Computed values

CaPbZr2O6 [Pmm2, #25] by PBEsol (remark: doubtful: it includes the strain energy of another functional's geometry) => ΔEf -2.9 eV atom⁻¹